Calculated properties

Within PET-OMat-S (machine-learned potential), a Te_S center (site 2 of 3) in Sr2SiS4 in No. 11 (1 out of 16) is found to have a substitution energy E_sub of 1.16 eV.
Within DFT-r2SCAN, P substituting for Se (site 2 of 2) in La8GeSe7 in I4/mmm (1 in 14) is found to have a substitution energy E_sub of 0.55 eV.
Within vdW-DF-C09, I substituting for Se (site 4 of 4) in In3Ga5Se4S4 in P3m1 (1 in 12) (remark: doubtful: it includes the strain energy of another functional's geometry) is found to have a substitution energy E_sub of 1.15 eV.
A Mg_Ti center in TiNbSi in No. 157 (1 out of 9) was studied in DFT-PBEsol, where its substitution energy E_sub equals 0.96 eV.
Within PET-OMAD-S (machine-learned potential), an In_Sn center in ScCuSnSe2Te in No. 63 (1 out of 6) is found to have a substitution energy E_sub of 0.01 eV.
Within PET-OMat-S (machine-learned potential), C substituting for As in Sr2CaNAs in Imma (1 in 6) is found to have a substitution energy E_sub of 5.64 eV.
A Cd_In center (site 3 of 3) in Sr2AuIn3 in No. 8 (1 out of 12) was studied in DFT-PBEsol, where its substitution energy E_sub equals 0.26 eV.
Te substituting for S (site 1 of 3) in Cu3PS4 in Pmn21 (1 in 16) was studied in r2SCAN+D3(BJ)-ATM, where its substitution energy E_sub equals 1.42 eV.
A S_Se center (site 2 of 2) in Ba4Se2IBr in No. 10 (1 out of 8) was studied in DFT-HSE06, where its substitution energy E_sub equals -0.07 eV.
Within DFT (LDA), Ni substituting for Ge (site 1 of 2) in Y8Ge5Te in I-4 (1 in 10) (remark: doubtful: it includes the strain energy of another functional's geometry) is found to have a substitution energy E_sub of 1.85 eV.
A Pd_Sn center in cassiterite (tin dioxide) (1 out of 8) was studied in DFT-HSE06, where its substitution energy E_sub equals 4.52 eV.
In substituting for Zn in Sc2Rh4ZnSn in R-3m (1 in 4) was studied in r2SCAN+rVV10, where its substitution energy E_sub equals -0.07 eV.
Within DFT-HSE06, B substituting for Cu in delafossite ScCuO2 in R-3m (1 in 13) (remark: doubtful: it includes the strain energy of another functional's geometry) is found to have a substitution energy E_sub of 3.95 eV.
Within DFT-r2SCAN, a Ca_Au center in Nb3Au2 in No. 139 (1 out of 10) is found to have a substitution energy E_sub of 1.19 eV.
A Cu_Ni center in MgNiSi in No. 129 (1 out of 8) was studied in DFT-HSE06, where its substitution energy E_sub equals 0.83 eV.
Within DFT-HSE06, a Ta_Ti center in TiWPt2Si4 in No. 123 (1 out of 4) is found to have a substitution energy E_sub of 0.66 eV.
A Nb_Ge center in stannite Cu2ZnGeTe4 (1 out of 5) was studied in DFT-r2SCAN, where its substitution energy E_sub equals 0.11 eV.
Within SCAN+rVV10, a Rh_Si center in silicon (Si) in No. 206 (1 out of 64) (remark: doubtful: it includes the strain energy of another functional's geometry) is found to have a substitution energy E_sub of -0.36 eV.
Within DFT-HSE06, a Sn_Pd center in Pd3Te8 in No. 148 (1 out of 9) is found to have a substitution energy E_sub of 1.39 eV.
Within DFT-HSE06, a Pb_Al center (site 2 of 2) in SrAl2Te4 in No. 125 (1 out of 8) (remark: doubtful: it includes the strain energy of another functional's geometry) is found to have a substitution energy E_sub of 1.68 eV.
A Sb_Si center in BaAu2SiSe4 in No. 23 (1 out of 4) was studied in PET-OMAD-S (machine-learned potential), where its substitution energy E_sub equals 1.50 eV.
An Au_Ga center in chalcopyrite copper gallium sulfide (1 out of 8) was studied in r2SCAN+rVV10 (remark: doubtful: it includes the strain energy of another functional's geometry), where its substitution energy E_sub equals 2.76 eV.
A Te_Ge center in thortveitite-type indium germanate in No. 12 (1 out of 6) was studied in DFT-r2SCAN, where its substitution energy E_sub equals 3.57 eV.
A Cu_Al center (3-fold site) in π-phase Mg3FeAl9Si5 (1 out of 18) was studied in DFT-r2SCAN, where its substitution energy E_sub equals 0.25 eV.